Calculated properties

Fe3IrPtNi (P4mm, No. 99) was studied in SevenNet-l3i5 (machine-learned potential) (remark: not the ground state), where its formation energy per atom equals -0.08 eV/atom. Within MACE-MPA-0 (machine-learned potential), Cr2WMoN4 (P3m1) (P3m1 order with 4% unlike pairs) is found to have a formation energy per atom of -0.38 eV/atom. NaZnP (P4/nmm, No. 129) was studied in r2SCAN, where its formation energy per atom equals -0.53 eV/atom. WReSe2Te2 (P3m1, No. 156) was studied in PBEsol (remark: doubtful: it includes the strain energy of another functional's geometry), where its formation energy per atom equals -0.09 eV/atom. Ru2Co (C2/c) was studied in TPSS (remark: doubtful: it includes the strain energy of another functional's geometry), where its formation energy per atom equals 0.10 eV/atom. LiAuSb (P4222, No. 93) was studied in r2SCAN, where its formation energy per atom equals -0.27 eV/atom. La2Tl (P63/mmc, No. 194) was studied in PBEsol, where its formation energy per atom equals -0.33 eV/atom. Within PBEsol, Ge5Sn (P2/m, No. 10) is found to have a formation energy per atom of 0.03 eV/atom. Within MACE-MPA-0 (machine-learned potential), CaZn2 (P6/mmm, No. 191) is found to have a formation energy per atom of -0.29 eV/atom. Experiment gives CaZn2 (Imma) a formation enthalpy of -22.5 kcal/mol, or -0.325 eV/atom (298 K). Within PET-OMat-S (machine-learned potential), SnGeSeTe (Pmn21, No. 31) (remark: doubtful: it includes the strain energy of another functional's geometry) is found to have a formation energy per atom of -0.25 eV/atom. Tl2CS (R-3m, No. 166) was studied in PBEsol, where its formation energy per atom equals 0.91 eV/atom. Within r2SCAN+D4, AgInTe2 (P-4m2) is found to have a formation energy per atom of -0.34 eV/atom. When AgInTe2 (I-42d) is measured, the formation enthalpy is -123 kJ/mol.